First-principles data

We ran PBEsol on HSE06 geometries on a Ge dopant on an Al site next to a N interstitial (Ge_Al–N_i) in AlN (charge +1, spin 1/2, about Cs symmetry, nucleus: Al with 5 N at 1.91 to 2.22 Å, 3.22 Å from the atom with the most spin) and found that its ²⁷Al quadrupolar coupling constant is -4.69 MHz and its ∫(ρ↑ − ρ↓) dV over the atom's Voronoi cell is -0.003 electrons. When Cl on O's site next to Mg on Al's site in α-Al2O3 (space group R-3c) (charge +1, spin 1/2, about C1 symmetry, nucleus: Al with 6 O at 1.82 to 2.03 Å, 1.86 Å from the atom with the most spin) is calculated with DFT-HSE06 (remark: this charge is never the stable one), the ²⁷Al quadrupolar coupling constant is -3.20 MHz, the EFG asymmetry (Vxx − Vyy)/Vzz is 0.89, the ∫(ρ↑ − ρ↓) dV over the atom's Voronoi cell is -0.009 electrons, the site-projected net spin of s character (PAW sphere) is -0.003 electrons, the atomic p spin population ρp (PAW sphere) is -0.005 electrons and the integrated d spin density inside the atomic PAW sphere is -0.002 electrons.